First-principles data

reaction Ir(C2H4)2(acac)* + H* → Ir(C2H4)2* + Hacac* on Ir(211) precovered with 5.5 H per nm², 1.82 nm² cell, Hacac: acetylacetone (enol), acac: acetylacetonate | harmonic transition-state theory on RPBE//rev-vdW-DF2 (remark: the barrier may be too low, as DFT didn't follow the whole path; DFT didn't follow the whole path; may be too fast, as any rise to the separated fragments isn't counted) | log₁₀(k1/s⁻¹), forward step, per site with θ = 1 for each adsorbed reactant, T = 200 °C: 5.0 | log₁₀(k1/s⁻¹), forward step, per site with θ = 1 for each adsorbed reactant, T = 300 °C: 6.5 | log₁₀(k1/s⁻¹), forward step, per site with θ = 1 for each adsorbed reactant, T = 400 °C: 7.6
N₂H₄ on CO-precovered Mo(110) (12.5 CO/nm²), 1.12 nm² surface supercell | RPBE//rev-vdW-DF2 (remark: the same calculation in rev-vdW-DF2 missed its lab check on clean surfaces) | adsorption energy, with more negative values meaning stronger binding: 0.21 eV | adsorption energy difference from the bare surface (positive if weaker): 1.12 eV
non-crystalline In-Zn oxide of metal composition In:Zn = 1:3, Zn atom (bonded to 4 O; 3.61 Å from the defect) at interstitial H (charge -1; as H on metal; nearest metals Zn at 1.6 Å, Zn at 1.9 Å, In at 2.2 Å, Zn at 3.0 Å and Zn at 3.1 Å) | r2SCAN (remark: such values missed their lab check; a learned potential made the glass; usually not the lowest form at this charge) | ⁶⁷Zn quadrupolar coupling constant C_Q: 10.9 MHz | EFG asymmetry parameter η: 0.59
Re impurity at the Sigma 3 (111) symmetric tilt boundary about [11̄0] in bcc W, Γ = 1/0.70 atoms/nm² | RPBE (remark: only its sign in r2SCAN was checked against measurements) | solute-induced change in the work of separation per solute atom in the Rice-Wang model, lowest-energy site on either fracture surface (negative = embrittling): 0.13 eV
Zn₂SnO₄ (P₄₁₂₂) doped with Sb on 3.12% of the Zn sites (7.7×10²⁰ cm⁻³), neutral impurity under periodic boundary conditions, site surrounded by 4 O, site-symmetry group 2, cell held at the undoped r2SCAN lattice, without spin-orbit coupling | LAK on r2SCAN geometries (remark: not checked against measurements) | theoretical centroid of the Sb s-derived gap state above the VBM: 1.03 eV | theoretical low-energy edge of the Sb s gap level, E − EV: 0.80 eV | theoretical energy of the top of the Sb s gap level above Ev: 1.09 eV | fractional occupation of the Sb s level in the band gap: 100 % | percentage of the Sb s defect level within the gap projected onto Sb: 29 %
gaseous OF, name: oxygen monofluoride | binary-encounter-Bethe (BEB) theory on G0W0 levels//ωB97X-D3(BJ) (remark: not checked against measurements) | E(σ_max) for electron-impact ionization: 116 eV
H-passivated Ge(100)-(2×1), each dimer atom bonded to one H, reaction Ge-H* + Hf(NEtMe)4 → Ge-NEtMe* + HfH(NEtMe)3 (ligand's swap with surface hydrogen), surface cell area 1.28 nm² | transition-state theory on rev-vdW-DF2//r2SCAN+rVV10 (remark: not checked against measurements; crowded by its periodic images; the products lie above the transition state) | lg(k/s⁻¹), adsorbed state → TS, at 100 °C: 0.6 | lg(k/s⁻¹), adsorbed state → TS, at 200 °C: 3.1 | lg(k/s⁻¹), adsorbed state → TS, at 300 °C: 4.8 | lg(k/s⁻¹), adsorbed state → TS, at 400 °C: 6.0
Au_3 on clean NiAl(110), adsorbed without reacting with the surface | r2SCAN+rVV10 (remark: this method missed its lab check) | energy difference between heaped or upright and flat-lying structures (former minus latter): 0.84 eV
amorphous SiO2 with 4.1 OH per nm², N atom (in C6H18N3Ta; bonded to 2 C and Ta; one of 3 alike) of the adsorbed product of the step O-H* + O-Ta(NMe2)4* → (O)2Ta(NMe2)3* + HNMe2 (earlier: Ta(NMe2)5 binds at O-H and loses NMe2 as HNMe2), coverage 0.69 per nm² | PBEsol ΔSCF on r2SCAN+rVV10 geometries (remark: not checked against measurements; one small patch, and a learned potential made the glass; the surface is metastable, as it has a lower form; the product may have lower forms) | N 1s core-level shift referenced to N with 2 C neighbours and one Ta neighbour in Ta(NMe2)5 vapour, averaged over 5 such atoms: 0.80 eV
single Nb adatom at a type-A step edge (square microfacet) of Co(0001) | RPBE (remark: the same calculation in r2SCAN+rVV10 missed its lab check on barriers) | Ea for hopping on the upper terrace: 0.247 eV | step-edge diffusion barrier (hopping along the step's foot): 0.362 eV | barrier for adatom descent by rolling over the step edge, from the upper-edge site: 0.860 eV | ES barrier for descent by hopping, E_saddle(step) − E_saddle(terrace): 0.956 eV | descent saddle-point energy for the exchange mechanism, relative to the upper-edge adsorption site: 0.183 eV | saddle-point energy for step descent by exchange relative to the terrace-diffusion saddle point: 0.279 eV
SiH₃(NiPr₂) adsorbed on a free-standing hexagonal BN monolayer, undissociated, 0.74 molecules/nm² | RPBE-D3//r2SCAN+rVV10 (remark: not checked against measurements) | Ead (negative values indicate attraction to the surface): -0.51 eV
In-Ga-Zn oxide (amorphous, 3:2:1 metal atomic ratio), Ga atom (bonded to 4 O; to 5 O without the defect; 2.32 Å from the defect) at an O vacancy (charge +2; the missing O was bonded to 2 In, 1 Ga and 1 Zn; nearest metals In at 2.3 Å, In at 2.3 Å, Ga at 2.3 Å, Zn at 2.4 Å and Ga at 3.6 Å) | LAK on r2SCAN geometries (remark: such values missed their lab check; a learned potential made the glass; includes a lasting rearrangement of the glass) | C_Q(⁷¹Ga): -14.3 MHz